Simulation summary

MgHgSe2 [P3m1] | GGA-PBEsol | calculated minimum direct band gap: 0.255 eV
tetragonal HfZrGe2O8 [P422] | PET-OMat-S (machine-learned potential) | Hill shear modulus: 76.42 GPa | modulus of elasticity (Hill average): 205.5 GPa | C11: 321.7 GPa | C12: 181.9 GPa | C13: 134.3 GPa | C33: 440.5 GPa
monoclinic Zn2HfSnN4 [Pc], under 8 GPa pressure | GGA-PBE | lattice constant a: 5.390 Å | b-axis lattice constant: 6.668 Å | length of lattice vector c: 5.843 Å | mass per unit volume: 7.653 g cm⁻³ | average nearest-neighbour interatomic distance: 2.031 Å | distance from tin to the closest atom in its first coordination shell: 2.053 Å
cubic Cs2PdCl6 (cesium hexachloropalladate(IV)) [Fm-3m] | LDA | average volume per atom: 26 Å³/atom
trigonal GaB3N2P2 [P3m1], fixed AlB3N2P2 cell | LDA | electron band mass: 0.32 m0
spinel Mg2VO4, +1.2% [001]/[110] shear strain | LDA (remark: doubtful) | density of states within about 0.4 eV of the Fermi energy: 0.378 states/eV per atom | spin polarisation in the vicinity of the Fermi level: 97.14 %
orthorhombic platinum silicide [Pnma], +1.5% equibiaxial strain in (001) | GGA-PBE | density of states within about 0.2 eV of the Fermi energy: 0.241 states/eV per atom | ΔE vs. the undeformed cell: 5.343 meV atom⁻¹ | average in-plane stress (tensile positive): 3.640 GPa
ilmenite-type ZnSnO3 [R-3], +3% biaxial strain in the (0001) plane | LDA | directional harmonic mean hole mass ⟨1/m_h*⟩⁻¹: 2.505 m0
trigonal ordered Si0.5Ge0.5 [P3m1] | GGA-PBEsol | Hill shear modulus: 56.83 GPa | modulus of elasticity (Hill average): 138.4 GPa | C11: 165.3 GPa | C12: 44.85 GPa | C13: 35.11 GPa
CuAu-ordered Al0.5Ga0.5N, +1% equibiaxial strain in (001) | r²SCAN+D3(BJ) | ΔE vs. the undeformed cell: 1.886 meV atom⁻¹ | average in-plane stress (tensile positive): 2.760 GPa
ThHf2O6 [P-31m] | SevenNet-0 (machine-learned potential) | B_0: 165 GPa
zinc-blende indium(III) phosphide, -2% [111] uniaxial strain | GGA-PBEsol | lattice constant a: 5.859 Å | mass per unit volume: 4.816 g cm⁻³ | average nearest-neighbour interatomic distance: 2.525 Å | distance from phosphorus to the closest atom in its first coordination shell: 2.525 Å | longest center-to-vertex distance in the P coordination polyhedron: 2.541 Å | average lateral strain: 0.484 %; vs measured: unstrained InP (F-43m): a = 5.87 Å (300 K), density 4.78 g/cm³ (single crystal, 298 K)